Compound, Symmetry, System, Method, Remark, Highest Γ-point phonon frequency [cm-1]
TiRuCoGa, F-43m, at 8 GPa, PBEsol, without LO-TO splitting, 275
MgBeZn2O4, P3m1, -, SevenNet-0 (machine-learned potential), without LO-TO splitting, 905
Ag2Cu3Zn, P4/mmm, -, HSE06, without LO-TO splitting, 198
HfSeH2, R3m, -, HSE06, without LO-TO splitting, 1418
Y2SiSe, P4/mmm, -, PET-OMat-S (machine-learned potential), without LO-TO splitting, 263
Zr3SeS5, R3, "+1% equibiaxial strain in (0001), other strain components zero", HSE06+D3, without LO-TO splitting, 327
Sn7C, Pm, +1.8% shear strain between [001] and [010], r2SCAN, without LO-TO splitting, 523
BeCu2GeS4, I-42m, -, PBEsol, without LO-TO splitting, 559
Cs2HgF5, P4/mmm, -, PBEsol, without LO-TO splitting, 417
Sc2IrCu, Fm-3m, -, LDA, without LO-TO splitting, 280
ZrNbVN3, P-3m1, -, PBEsol, without LO-TO splitting, 681
CaAu2AgZn2, P-3m1, (0001) plane strained biaxially by -1%, MACE-MPA-0 (machine-learned potential), without LO-TO splitting, 164